First-principles data

Compound; Case; Method; Remark; Free energy of activation ΔG_act (25 °C, max. rise from reactants or any prior minimum) [kJ mol⁻¹]
the aqueous cleavage of the Si-O bond of Si(OH)2F-OH by F⁻ with NH4⁺; 3 further explicit waters, etchant at 1 mol/L, its parts already together, an alternative to the lowest path found, associative path; LC-ωPBE-D3(BJ)/SMD//B3LYP-D4; this method missed its lab check; 59.6